DFT results

Crystal  Symmetry  System  Theory  Remark  Result
Ca3Cu4  R-3  -  HSEsol  -  average DOS within approximately ±0.4 eV of the Fermi level 0.380 states/eV per atom
AlAsGa$_3$N$_3$  Cm  In$_\text{Al}$ center (site 1 of 2), 1 in 4  PBEsol  doubtful: it relaxed to a cell whose proportions differ from the given one's by over 8%  average DOS within approximately ±0.4 eV of the Fermi level 0.054 states/eV per atom
Co$_2$ZnZr  P4/mmm  Mg$_\text{Zn}$ center, 1 in 8  PBEsol  -  average DOS within approximately ±0.4 eV of the Fermi level 0.343 states/eV per atom
Ga$_2$SeY$_2$  C2/m  -  PBEsol  -  average DOS within approximately ±0.4 eV of the Fermi level 0.242 states/eV per atom
cubic Laves phase Co$_2$Ta  -  Cr$_\text{Ta}$ center, 1 in 8  BLYP  -  average DOS within approximately ±0.4 eV of the Fermi level 1.495 states/eV per atom; spin polarisation of the electronic states near the Fermi level -6.40 %; net spin magnetization integrated over the cell 6.112 μB; largest single-site spin moment (m$_{max}$) 2.442 μB
NiS$_8$Zr$_4$  C2/m  neutral V$_\text{S}$ center (site 3 of 3), 26-atom cell  r2SCAN+rVV10  -  average DOS within approximately ±0.4 eV of the Fermi level 0.401 states/eV per atom
Ta$_5$Ti  P2$_1$/m  -  N12  -  average DOS within approximately ±0.4 eV of the Fermi level 1.477 states/eV per atom
Al$_2$CNNb$_4$  P$\bar{3}$m1  -  PBEsol  -  average DOS within approximately ±0.4 eV of the Fermi level 0.412 states/eV per atom
FeNi3P2  C2/c  neutral P vacancy, 24-atom cell  r2SCAN  doubtful  average DOS within approximately ±0.4 eV of the Fermi level 0.533 states/eV per atom; spin polarisation of the electronic states near the Fermi level -16.02 %; net spin magnetization integrated over the cell 3.861 μB; largest single-site spin moment (m$_{max}$) 2.487 μB
Mg$_3$Ni$_4$P$_4$  C2/m  neutral Ni$_\text{Mg}$ center (6-fold site), 33-atom cell  PBEsol  -  average DOS within approximately ±0.4 eV of the Fermi level 0.437 states/eV per atom
Sr2NiGe  R3m  Al substituting for Ge, 1 in 7  HSE03  -  average DOS within approximately ±0.4 eV of the Fermi level 0.674 states/eV per atom
GeLaNPd  P4/nmm  -  v2-sregTM  -  average DOS within approximately ±0.4 eV of the Fermi level 0.379 states/eV per atom